* orthorhombic TaSbO5 (#38): PBE theoretical E_gap 1.2 eV